monoclinic Al$_{2}$TeS in C2/m by r²SCAN+D3(BJ) → avg. distance from Te to its 3 NNs 2.642 Å, avg. distance from S to its 3 NNs 2.347 Å
monoclinic Nb$_{2}$MoN$_{3}$ in Cm by DFT-HSE06 → calculated band gap E$_{g}$ 0.00 eV
tetragonal Cu$_{2}$PtMg in P4/mmm by DFT-PBEsol → V/N 13.4 Å3/atom
tetragonal CdAgZr$_{2}$ in P4/mmm, on the lattice of Zr2AgZn by AM05 (remark: doubtful) → DOS within ~0.2 eV of E$_{F}$ 0.970 states/eV per atom